| formula | space group | theory | result |
|---|---|---|---|
| Ti<sub>3</sub>Si | P6<sub>3</sub>/mmc, #194 | r2SCAN meta-GGA | mass per unit volume 4.61 g/cm^3; energy above the convex hull of competing phases 59 meV per atom; cohesive energy 5.14 eV per atom; electronic density of states at the Fermi level N(E<sub>F</sub>) 0.82 per eV per atom |
| AgBaSeF | P4/nmm, #129 | r2SCAN meta-GGA | mass per unit volume 6.33 g/cm^3; energy above the convex hull of competing phases -55 meV per atom; cohesive energy 4.36 eV per atom |